Calculated properties

With DFT-r2SCAN, we obtain for the zinc-zinc pair (Zn_Al–Zn_Al) in wurtzite AlN (most favourable atomic arrangement for each defect charge) (remark: not checked against measurements) a lowest principal value of the elastic dipole (positive if it expands the crystal) (charge -1, Fermi level at the valence band top) of 0.7 eV, a middle principal value of the elastic dipole (positive if it expands the crystal) (charge -1, Fermi level at the valence band top) of 13.8 eV and a highest principal value of the elastic dipole (positive if it expands the crystal) (charge -1, Fermi level at the valence band top) of 14.2 eV.
With DD-r2SCAN, we obtain for the zinc-carbon pair (Zn_Al–C_O) in α-Al2O3 (most favourable atomic arrangement for each defect charge) (remark: the supercell may bias an open shell's anisotropy; not checked against measurements) a lowest principal value of the elastic dipole (positive if it expands the crystal) (charge +2, Fermi level at the valence band top) of 6.1 eV, a middle principal value of the elastic dipole (positive if it expands the crystal) (charge +2, Fermi level at the valence band top) of 21.9 eV and a highest principal value of the elastic dipole (positive if it expands the crystal) (charge +2, Fermi level at the valence band top) of 26.2 eV.